Computed values

## TiAl in P4/mmm, He trapped at a vacancy of Ti, He next to 4 Ti and 8 Al
r2SCAN+rVV10 on rescaled r2SCAN geometries results
remark: not checked against measurements; run without spin, though r2SCAN would give the crystal moments
binding energy E_b between the vacancy and the He interstitial (zero-point vibrations omitted, positive if binding is favourable): 2.45 eV
He–vacancy binding energy (relative to interstitial He, positive for attraction, with r2SCAN ZPE correction): 2.49 eV

## amorphous Ga-Zn oxide (Ga:Zn = 5:1), O atom (neighbours Ga at 1.85 Å (which has 4 O), Ga at 1.88 Å (3 O), Zn at 2.18 Å (5 O); 2.71 Å from the defect) at an O vacancy (charge 0; the missing O was bonded to 3 Ga; nearest metals Ga at 1.5 Å, Ga at 1.9 Å, Ga at 2.5 Å, Ga at 3.1 Å and Ga at 3.5 Å)
r2SCAN with half a core hole results
remark: such values missed their lab check; a learned potential made the glass
chemical shift of the O K absorption edge onset vs. the same atom with the defect absent: -0.77 eV
O K-edge XAS spectral centroid relative to that of the same atom in the absence of the defect: -0.37 eV

## Ni in Fm-3m, free-standing 2.94 nm thick (100) film, 17 atomic layers, 300 K, current along [001]
PBEsol results
remark: not checked against measurements
ballistic conductance per width G/W at -0.2 eV relative to the Fermi level: 59.2 G₀/nm
ballistic conductance per width G/W at -0.1 eV relative to the Fermi level: 61.0 G₀/nm
ballistic conductance per width G/W at +0.1 eV relative to the Fermi level: 62.2 G₀/nm
ballistic conductance per width G/W at +0.2 eV relative to the Fermi level: 52.9 G₀/nm

## Si(100)-2×1 with each dimer capped by one NH2 and one H and all NH2 aligned along one side of the row, etch step (*Si)2(*SiH)Si(NH2) + HF(g) + HF(g) → (*Si)(*SiH)SiF(NH2) + *SiH + HF(g) (HF breaking the Si-Si back bond, with a second HF as the proton's relay), 1.18 nm² slab model
r2SCAN+rVV10 results
remark: the relay never takes the proton
zero-point contribution to the activation barrier measured from the adsorbed reactant: -0.15 eV
ΔZPE (separated reactants → TS): 0.01 eV

## β-Si3N4 in P63/m, C on Si's site, net spin 0 μB at charge 0 and 1 μB at charge -1
HSE06 results
remark: one charge is never the lowest (negative U); such energies were too low in their lab check
vertical excitation energy from the defect level to the CBM, initial charge state -1: 3.15 eV
vertical emission energy for radiative capture of a hole by the defect in charge state -1: 2.62 eV

## monoclinic hafnium oxide, defect pair of O-site N and Hf-site Ta, at the O site with 4 Hf neighbors (average distance 2.20 Å), spin moment 0 μB in the 0 charge state and 1 μB in the -1 charge state
HSE06 + one-dimensional multiphonon theory results
remark: near or past the s-wave limit, so it only shows fast capture; such values missed their lab check badly, and real capture can be far faster
electron-capture cross section of the 0 charge state at 300 K, direct multiphonon process: 5.2e-14 cm²
electron-capture cross section of the 0 charge state at 150 K, direct multiphonon process: 8e-14 cm²
electron-capture cross section of the 0 charge state at 450 K, direct multiphonon process: 3.8e-14 cm²
direct multiphonon electron capture coefficient at 300 K for the defect in charge state 0: 4.8e-07 cm³/s
E_a of the electron capture cross section around 300 K, defect initially in charge state 0: -0.02 eV

## product complex for the gas-phase abstraction reaction RuH2(PF3)4 + NH2 → RuH(PF3)4 + NH3, spin-1/2 state
PW6B95-D3(BJ)//ωB97X-D3(BJ) results
remark: not checked against measurements
relative enthalpy at 298 K (vs. separated reactants): -159.8 kJ mol⁻¹

## non-crystalline In–Ga–Zn oxide with [In]:[Ga]:[Zn] = 1:2:1, O atom (bonded to 2 In and 1 Ga; 2.62 Å from the defect) at an O vacancy with one H 3.9 Å away (charge -1; as H on metal; the missing O was bonded to 1 In, 2 Ga and 1 Zn; the metals nearest to the vacant site are Ga at 1.8 Å, In at 2.0 Å, In at 2.2 Å, Zn at 2.5 Å and In at 3.2 Å)
r²SCAN results
remark: such values missed their lab check; a learned potential made the glass; the structure isn't a minimum in HSE06; metals trap two of the electrons, and in HSE06 such forms are almost never as stable as charge +1
nuclear quadrupole coupling constant C_Q of ¹⁷O: 4.67 MHz
EFG asymmetry parameter η: 0.12

## tetragonal (P42/nmc) Hf0.5Zr0.5O2 with Si on 3.12% of the cation sites and Ce on 3.12% of the cation sites, stress-free, one quasi-random Hf15Zr15SiCeO64 cell
r2SCAN+rVV10 results
remark: the tetragonal cell is distorted, and is tetragonal only on average
density: 8.092 g/cm³
effective polar optical phonon frequency: 225 cm⁻¹

## gaseous InMe2(iPr), name: isopropyldimethylindium
binary-encounter-Bethe (BEB) theory on G0W0 levels//ωB97X-D3(BJ) results
remark: not checked against measurements
total electron-impact ionization cross section Q_ion(10 eV): 0.413 Å²
total electron-impact ionization cross section Q_ion(12 eV): 1.12 Å²
total electron-impact ionization cross section Q_ion(15 eV): 3.34 Å²
total electron-impact ionization cross section Q_ion(20 eV): 8.03 Å²
total electron-impact ionization cross section Q_ion(30 eV): 14.6 Å²
total electron-impact ionization cross section Q_ion(50 eV): 19.7 Å²

## ferroelectric strontium bismuth tantalate, Sr-site Cd
DD-RSH-CAM results
nearest-neighbour distance d_NN of Cd (neighbour: O), charge 0: 2.32 Å
Cd displacement from the ideal lattice site, charge state 0: 0.09 Å

## a free-standing (101) film of 5 cation layers cut from tetragonal (P42/nmc) Hf0.5Zr0.5O2, indexed on a 3.6 × 3.6 × 5.2 Å cell, Hf and Zr in alternate planes, with 1 NH3 taken up on each face per 45 Å² cell
LDA on r2SCAN+rVV10 geometries results
remark: not checked against measurements; the bare film is only metastable; it may have no barrier to the lower form; only metastable
integral adsorption energy per NH3, starting from the uncovered film (negative for exothermic uptake): -1.613 eV

## dissociation of adsorbed Si3H8 into adsorbed SiH3SiH2SiH2 and adsorbed H on Ni-terminated δ-Ni2Si(100), axes ordered b < a < c, at a CH2CHCH2 precoverage of 2.9 nm⁻², lateral cell area: 1.05 nm²
optB88-vdW//rev-vdW-DF2 results
remark: the same calculation in rev-vdW-DF2 missed its lab check on clean surfaces' barriers; the layer rearranges into a higher form than its reference, and a lower one may exist
apparent activation barrier, referenced to the gas-phase reactant: -1.52 eV
transition-state destabilization relative to the clean surface, both energies referenced to the gas (positive = less stable): 1.67 eV

## wurtzite aluminum nitride, defect pair of Al-site Li and Al-site Sc, charge 0, spin 1, about Cs symmetry, nucleus: N with 2 Al at 1.83 Å, 1 Li at 1.96 Å and 1 Sc at 2.02 Å, 3.17 Å from the atom with the most spin
r2SCAN on HSE06 geometries results
quadrupolar coupling constant C_Q for nitrogen-14: -1.49 MHz
N↑ − N↓ in the atom's Voronoi cell: 0.219 electrons

## Ti3SiC2 in P63/mmc, Bi migration by the vacancy mechanism, on Si's site, paired with a vacancy of Si
RPBE on r2SCAN geometries results
remark: not checked against measurements; activation energies built on it missed their lab check
in-plane migration barrier, (001) plane: 0.73 eV
highest transition-state energy among the impurity hops, referenced to the ground-state impurity–vacancy complex: 0.73 eV

## bare θ-TaN(0001), Ta termination, ordered monolayer of the thiol C4H10S (R-SH → RS* + ½ H2, R = butyl)
BEEF-vdW on rev-vdW-DF2 geometries results
remark: not checked against measurements; the uncoated surface has a lower, rebuilt form; a small difference, which magnifies errors
differential reaction energy per molecule from 3.84 to 4.48 molecules/nm² (negative = favorable): -2.6 eV
differential reaction energy per molecule from 4.48 to 5.38 molecules/nm² (negative = favorable): -1.1 eV

## amorphous Ga2O3, Ga atom (neighbours O at 1.88, 1.95 and 1.98 Å; nearest metal Ga at 3.16 Å; 1.7 Å from the defect) with the most spin in its sphere at an O vacancy holding one H (charge 0; as H on metal; the missing O was bonded to 3 Ga; nearest metals Ga at 1.7 Å, Ga at 2.5 Å, Ga at 2.7 Å, Ga at 3.2 Å and Ga at 3.7 Å)
HSE06 on r2SCAN geometries results
remark: a learned potential made the glass; this form is never the stable one in HSE06
s-like net spin within the atom's PAW radius: 0.252 electrons
atomic p spin population (PAW sphere): 0.124 electrons
d-orbital spin population in the atom's PAW sphere: 0.004 electrons

## quartz (silica) in P3_221, #154, defect pair of Si-site Ga and an interstitial Na atom, defect charge +1, electron spin 1/2, point symmetry ~C1
HSE06 results
remark: HSE06, which gave the structure, may spread the hole too far
total spin-up minus spin-down population of the Ga atoms: -0.01 electrons
total spin-up minus spin-down population of the Na atoms: 0.00 electrons
total spin-up minus spin-down population of the O atoms: 1.02 electrons
total spin-up minus spin-down population of the Si atoms: -0.01 electrons

## α-In2Se3-structured AlGaSeTe2 monolayer ordered Te-Al-Se-Ga-Te from its bottom face, reversed form (fourfold metal above) on the polar form's lattice, polar form being the one with its fourfold metal below
PBEsol results
remark: not checked against measurements; the polar form is unstable
ΔV (vacuum above minus vacuum below): 1.336 V

## bare (110) facet of InAs, band of the antisymmetric Mo-O stretch of O bonded to In and Mo (one mode per cell) at the reacting site after the step MoO2Cl2 → MoO2Cl* + Cl*, A_cell = 1.6 nm²
rev-vdW-DF2 results
remark: the product may have lower forms
average length of the stretching bonds: 1.733 Å

## chlorinated α-Al2O3(0001) (5.1 nm⁻² terminal Cl, 5.1 nm⁻² μ-OH), reaction O-H* + Ta(NMe2)5 → O-Ta(NMe2)4* + HNMe2 (first ligand exchange), lateral cell area of 1.37 nm²
rev-vdW-DF2//r2SCAN+rVV10 results
remark: r2SCAN+rVV10 missed its lab check on barriers; a higher saddle may lie on the way
activation barrier relative to an intermediate: 4.09 eV
relative energy of the transition state (zero = separated reactants): 1.63 eV
barrier for the back reaction out of an intermediate: 3.16 eV

## substitutional As on an Si site at the coincidence interface between Pnma NiSi(010) and Ta-terminated WC-type TaN(0001), solute replacing Si, d = 2.8 Å from the interface plane, solute density 1/1.42 nm⁻², coincidence cell 5:19, twist 7.4°, ε(TaN) = 3.5%, -3%
r²SCAN results
remark: not checked against measurements; an idealized interface, with no sites tried inside the TaN
ΔE_seg from a substitutional site in bulk NiSi (negative = attractive): -0.25 eV

## amorphous In-Ga oxide (In:Ga = 1:5), O atom (neighbours Ga at 1.87 Å (which has 4 O), Ga at 1.88 Å (4 O), Ga at 1.97 Å (4 O); 1.99 Å from the defect) at an O vacancy (charge +2; the missing O was bonded to 1 In and 2 Ga; nearest metals Ga at 2.1 Å, Ga at 2.3 Å, In at 2.4 Å, Ga at 3.1 Å and Ga at 3.2 Å)
r2SCAN with half a core hole results
remark: such values missed their lab check; a learned potential made the glass; includes a lasting rearrangement of the glass
chemical shift of the O K absorption edge onset vs. the same atom with the defect absent: 0.35 eV
O K-edge XAS spectral centroid relative to that of the same atom in the absence of the defect: -0.06 eV

## polar orthorhombic HfO2 (space group 29) with cation-site Y at 12.5% and compensating O vacancies on 3.12% of the O sublattice, polar-phase (111) in-plane lattice, ε_∥ = -2%, this phase in its lowest-energy epitaxial orientation, single quasirandom Hf28Y4O62 supercell
HSE06 on r2SCAN+rVV10 geometries results
remark: not checked against measurements
shift of the highest occupied level from its position in the polar Pca2_1 film, using anion alignment: 0.00 eV
CBO with respect to the polar Pca21 film, aligned at the anions: 0.00 eV

## ordered Mg0.25Zn0.75Se in P-43m, #215, Zn-site Be, chemically ordered alloy
r²SCAN results
net atomic charge of Be from Bader analysis, defect charge state 0: 1.64 e

## an α-In2Se3-type monolayer of AlGaSSe2 (Se-Al-S-Ga-Se from the bottom), the polar form is the one with its fourfold metal below, in the reversed form with its fourfold metal above, on the polar form's lattice
r2SCAN+rVV10 results
remark: not checked against measurements; the polar form has no barrier to reversal
Al–Se bond length at 6-coordinated Al: 2.47 Å
Al–S bond length at 6-coordinated Al: 2.60 Å
Ga–S bond length at 4-coordinated Ga: 2.20 Å
Ga–Se bond length at 4-coordinated Ga: 2.44 Å

## reaction TiCpCl3* + SiCl3* → TiCpCl2* + SiCl4* on Si/Ti-terminated C54-TiSi2(131) (axes a < b < c)
harmonic transition-state theory on optB88-vdW//rev-vdW-DF2 results
remark: the same calculation in rev-vdW-DF2 missed its lab check on barriers; only an estimate, as no saddle converged
log10 k_fwd (s⁻¹ per site, unit coverages) at 200 °C: 2.3
log10 k_fwd (s⁻¹ per site, unit coverages) at 300 °C: 4.3
log10 k_fwd (s⁻¹ per site, unit coverages) at 400 °C: 5.6
log10 of the site-normalized backward rate constant in s⁻¹ at unit coverages, 300 °C: 13.1

## interstitial H near the nitrided SiO2/4H-SiC(11-20) interface, depth of 1.4 Å in amorphous SiO2 from interface 1, 1 N neighbor(s) in charge state +1, 1 Si neighbor(s) in charge state -1
HSE06 results
remark: one site in one model; the H stays a proton, with its electrons on the stack's own atoms
net spin moment of the cell at charge 0: 1 Bohr magnetons
d(H–O), shortest bond of the H atom, q = 0: 0.966 Å
IAO atomic charge of H for the defect in charge state 0: 0.40 e
Hirshfeld spin population of the most spin-polarized atom, Si, charge state 0: 0.56 Bohr magnetons

## H/Si0.5Ge0.5(100)-p(2×2) (buckled dimers) at 3.3 H nm⁻², from the clean surface, removal of one surface atom as SiH(g), A = 1.23 nm² per surface cell
r2SCAN+rVV10 results
remark: not checked against measurements; an upper bound; one random arrangement of the alloy
lowest removal energy found among the sites, with any ligands supplied by the surface: 6.37 eV

## RhSi (rhodium silicide) in Pnma, #62, S bound to the Si vacancy, S with 6 Rh and 2 Si neighbors, incl. vacancy formation, μ_S from H2S with H2 released, μ_Si from pure Si
r²SCAN results
remark: not checked against measurements
dissolution energy neglecting zero-point vibrations: 1.55 eV
heat of solution with zero-point correction: 1.47 eV

## ordered AlSb0.75As0.25 in P-43m, #215, Al-site vanadium, chemically ordered alloy
r2SCAN+rVV10 with HSE06 band edges results
remark: such peaks were too low in GaN; this method missed its lab check on levels
peak emission energy E_em for hole capture at charge -1 (if radiative): 0.98 eV

## amorphous In-Zn mixed oxide with a molar In-to-Zn ratio of 5:1, O atom (bonded to 3 In and 1 Zn; 3.01 Å from the defect) at an O vacancy (charge 0; the missing O was bonded to 4 In; nearest metals In at 1.9 Å, In at 2.3 Å, In at 2.5 Å, In at 2.7 Å and Zn at 3.1 Å)
LAK on r2SCAN geometries results
remark: such values missed their lab check; a learned potential made the glass; it may ionize in a larger cell
nuclear quadrupole coupling constant C_Q of ¹⁷O: 4.57 MHz